Simulation summary

- CoCl2, atomically thin sheet, +4% uniaxial strain along the shortest lattice vector, other dimensions fixed: SevenNet-0 (machine-learned potential) E_strained − E_unstrained 6.936 meV per atom, 2D uniaxial stress σ (positive in tension) 1.509 N/m
- antiperovskite Ca3NBi (Pm-3m): PBE+D3 lowest zone-center optical phonon frequency (negative if imaginary) 95.74 cm⁻¹
- hexagonal GeSb4Te7 (P-3m1): LDA (remark: doubtful: the gap is so narrow that the bands may be crossed or inverted) calculated direct gap E_g,dir 0.080 eV
- HfZrTi2O8 (Pm), +3% uniaxial strain along [010]: PBEsol longest O–neighbour distance in the first coordination sphere 2.325 Å, strain averaged over the two transverse directions -0.613 %
- MgSnO2 (I4mm): PBE+D3(BJ) cell volume per atom 17.0 Å³/atom
- In8SeSTe6 (Cmm2), under 4.5 GPa: PBE cell volume per atom 27.4 Å³/atom
- GeSiN2O (P21): PBE0@PBE calculated direct gap E_g,dir 5.932 eV
- Sr3O2Se (I4/mmm): MACE-MPA-0 (machine-learned potential) (remark: without LO-TO splitting) top zone-centre optical mode 341 cm⁻¹
- RuCoNiAl6 (P-3m1), biaxial ε_∥ = +1%, (0001) plane: PET-OMat-S (machine-learned potential) cell volume per atom 15.9 Å³/atom
- In3ScO6 (R3): PBEsol m_e* 0.26 m0
- LaPdFeGe2 (F222), -2.4% biaxial strain in the (001) plane: PBEsol cell volume per atom 17.9 Å³/atom
- Zn3STe2 (P3m1): Stillinger-Weber (force field) lowest zone-center optical phonon frequency (negative if imaginary) 55.39 cm⁻¹
- TaNbAl6 (C2/m), +3.6% biaxial strain in the (001) plane: PBEsol density of states N(E) averaged over approximately E_F ± 0.4 eV 0.205 states/eV per atom, E_strained − E_unstrained 33.27 meV per atom, ⟨σ_∥⟩ (tension positive) 9.034 GPa
- Cd2SeTe (R3m): AM05 cell volume per atom 32.1 Å³/atom
- Li3N (P6/mmm), biaxial ε_∥ = -1%, (0001) plane: HSE06 calculated electronic band gap 2.00 eV [experimental value: unstrained Li3N (P6/mmm): band gap = 2.2 eV (300 K)]
- PbGa2Te4 (I-4m2): SevenNet-0 (machine-learned potential) ΔE_f -0.15 eV per atom